Simulation summary

HSE06 predicts that a film, in (100) orientation, of SnPd2Ti (film thickness ca. 8 Å, Miller indices {110} in the underlying tetragonal lattice, Ni substitution at the outermost Pd positions) has a calculated band gap of 0.00 eV.
Experimentally, undoped Cu2ZnSnSe4 (tetragonal, I-4) has a band gap of 1.0 eV. HSE06 predicts that a Cd_Cu center (site 1 of 2) in kesterite-type copper zinc tin selenide (site fraction 1/8) (remark: doubtful) has a calculated widest gap near the Fermi level of 0.574 eV.
SOGGA11 predicts that Cr substituting for Fe (next to 2 Co, 4 Fe, 2 Ni and 4 Pt) in Fe6Co3Pt4Ni3 [Cmmm] (1 in 12) (remark: doubtful: it includes the strain energy of another functional's geometry) has a substitution energy of 0.13 eV.
r2SCAN+rVV10 predicts that a Va_P× center (site 3 of 5) in trigonal Al6In2P5As3 [P3m1, trigonal] (48-atom host supercell, chemical potentials taken from the elemental phases) (remark: doubtful) has a formation energy of 2.87 eV.
PBEsol predicts that an Al_Ni center in monoclinic NiNbHfGe2 [C2/m, monoclinic] (site fraction 1/6) has a density of states within about 0.4 eV of the Fermi level of 0.438 states/eV per atom.
PET-MAD-S 1.6 (machine-learned potential) gives a Ge_Al center in hexagonal AlV4MgC2 [P-6m2, hexagonal] (site fraction 1/4) a substitution energy of 0.07 eV.
r2SCAN+SOC predicts that a (010) slab of monoclinic Ga2Pd6Sc [C2/m, monoclinic] (4.5 Å thin film) (remark: doubtful: it includes the strain energy of another functional's geometry) has a surface energy of 1.20 J/m2.
PBEsol gives a C_N center in hexagonal GaHf3N2 [P6_3/mmc, hexagonal] (site fraction 1/16) a substitution energy of 1.54 eV.
PBEsol gives Sb substituting for S (5-fold site) in CsPS3 [Immm] (1 in 18) a calculated gap between filled and empty levels of 0.105 eV.
HSE12 predicts that a (110) slab of tetragonal Zn2OSe [I-42d, tetragonal] (7.2 Å thin film) has a calculated band gap of 2.78 eV.
r2SCAN predicts that a film, in (001) orientation, of Ni2CoMo (~8 Å slab cut parallel to the {0001} planes of the hexagonal parent structure) has a calculated band gap of 0.00 eV.
PBEsol gives cubic Ru6Sc2B [Fm-3m, cubic] a calculated band gap of 0.00 eV.
r2SCAN+rVV10+SOC gives a (100) slab of tetragonal GaPd2CaGe [P4/nmm, tetragonal] (8.3 Å thin film) a density of states within about 0.2 eV of the Fermi level of 0.521 states/eV per atom.
LDA gives cubic AuCo4Zr [F-43m, cubic] a density of states within about 0.4 eV of the Fermi level of 1.370 states/eV per atom, a spin polarisation near the Fermi level of -62.58 % and a largest spin moment on one atom of 1.242 μB.
rev-vdW-DF2 gives a two-dimensional (2D) nanosheet of rhombohedral boron monoselenide [R-3m, rhombohedral] (4 monolayers) a share of 589 nm light that the free film absorbs of 0.000 % and a share of 193 nm light that the free film absorbs of 46.37 %.
HISS gives a (110) slab of tetragonal Pd4MnTi3 [P4/mmm, tetragonal] (8.7 Å thin film) (remark: doubtful: it includes the strain energy of another functional's geometry) a surface energy of 2.04 J/m2.
LDA predicts that a Ca_Th× center in rhombohedral ThCaI6 [R-3, rhombohedral] (supercell of 32 atoms) (remark: doubtful: the moment doesn't fit the electron count, so bands are partly filled on this k-mesh) has a net spin moment of the cell of 1.76 μB and a largest spin moment on one atom of 0.125 μB.
r2SCAN gives a (11-20) slab of hexagonal ScRbTe2 [P6_3/mmc, hexagonal] (8.5 Å thin film) an ionization potential of 4.51 eV.
HISS gives tetragonal AlRu4Ta3 [P4/mmm, tetragonal] a density of states within about 0.4 eV of the Fermi level of 0.330 states/eV per atom.
HSE06 gives a Va_Mg× center in tetragonal Au5MgAs [P4/mmm, tetragonal] (supercell of 28 atoms) a density of states within about 0.4 eV of the Fermi level of 0.310 states/eV per atom.
MS2 gives a (010) slab of monoclinic SnSrS2 [Cm, monoclinic] (5.9 Å thin film) an electron affinity of 1.95 eV.
PBEsol gives a neutral Ru interstitial in Nb2Ru3Sn2 [R3m] (28-atom cell, from the pure elements) a formation energy of 0.58 eV.
r2SCAN+D4 predicts that a sheet of Bi2Sb3GaTe9 [Cm] (2 layers) has a calculated smallest direct gap of 0.459 eV.
HSE06 gives rhombohedral BiBaSbB2O7 [R3, rhombohedral] a density of 5.871 g/cm³, a mean distance to the nearest neighbour of 1.668 Å, a lattice constant a of 5.110 Å, a lattice constant c of 22.58 Å, a mean distance from Sb to its 3 nearest neighbours of 1.955 Å and a mean distance from Bi to its 3 nearest neighbours of 2.062 Å.
LDA predicts that a two-dimensional (2D) nanosheet of monoclinic PbGeI4 [C2/m, monoclinic] (4 monolayers) has an ionization potential of 6.29 eV.
HISS predicts that a (100) slab of orthorhombic lead tetroxide [Pbam, orthorhombic] (17.0 Å thin film) has an ionization potential of 6.94 eV.
SCAN0 predicts that cubic SnPdS [P2_13, cubic] has a calculated widest gap near the Fermi level of 1.184 eV and a calculated gap between filled and empty levels of 1.184 eV.
r2SCAN predicts that a Co_Al center (6-fold site) in rhombohedral Al7Nb6 [R-3m, rhombohedral] (site fraction 1/28) has a lattice constant a of 5.163 Å, a lattice constant c of 27.26 Å, a mean distance from the doped site to its 6 nearest neighbours of 2.441 Å and a change in volume per atom of -0.781 %.
MS1 predicts that a film, in (100) orientation, of NiNbAs (thickness ≈ 9 Å, Ge substituted for the outermost As) has a work function of 4.73 eV.
PBEsol predicts that a (110) slab of monoclinic Ge5Te6 [C2/m, monoclinic] (17.5 Å thin film) has a surface energy of 0.26 J/m2.
r2SCAN gives a (110) slab of monoclinic Ga2Ca8Si [C2/m, monoclinic] (9.9 Å thin film) a surface energy of 0.73 J/m2.
HSE06 predicts that a (110) slab of tetragonal Zn3FeSc4 [P4/mmm, tetragonal] (4.5 Å thin film) has a density of states within about 0.2 eV of the Fermi level of 0.657 states/eV per atom.